Computed values

formula, case, method, remark, NQCC C_Q for ¹⁷O [MHz]
low-density a-InGaZnO4 model with ρ = 5.53 g·cm⁻³, "O atom (bonded to 1 In, 1 Ga and 2 Zn at 1.88 to 2.37 Å), non-defective cell, melt-quench realization 3", r2SCAN with semicore states, "such values missed their lab check; a learned potential made the glass; the sign means little, as η is near 1", -3.88